Computed values

1. A-type Y2O3 (space group #164), neutral O vacancy (4-fold site), 30-atom cell: GGA-PBEsol avg. 1NN radial relaxation around the defect (+ outward, − inward) 0.007 angstrom, maximum host-atom displacement Δr_max 0.058 angstrom
2. CdHgS2 (space group Cm): DFT-LDA (remark: doubtful: it includes the strain energy of another functional's geometry) mixing energy relative to CdS and HgS in the P63mc structure 2.848 meV/atom